crystal  space group  theory  result
Sr2YCu3O6  P4/mmm  r2SCAN shifted to the HSE06 gap  photon energy at which the direct absorption coefficient reaches 1 μm⁻¹ 3.35 eV; theoretical absorption onset relative to the band gap 0.67 eV; photon energy at which the direct absorption coefficient reaches 10 μm⁻¹ 3.72 eV; α_dir(589 nm) 0.00 per μm; η_max of an ideal 0.5 μm thick solar cell (direct transitions only) 1.5 %
Sr(H2S)(SH)2  Pmc21  r2SCAN+rVV10  electron occupation of the 1s subshell per hydrogen atom 0.6; centroid of the occupied H 1s PDOS (E_VBM = 0) -5.22 eV; electron occupation of the 3p subshell per sulfur atom 4.8; centroid of the occupied S 3p PDOS (E_VBM = 0) -1.90 eV
trigonal Ta₃C₂  P-3m1  r2SCAN  density 14.8 g cm⁻³
orthorhombic Na₅MnS₄  Pmmn  r2SCAN shifted to the HSE06 gap  index of refraction for a-polarized light (589 nm) 2.12; nb(589 nm) 2.15; refractive index for 589 nm light polarised parallel to the c-axis 2.47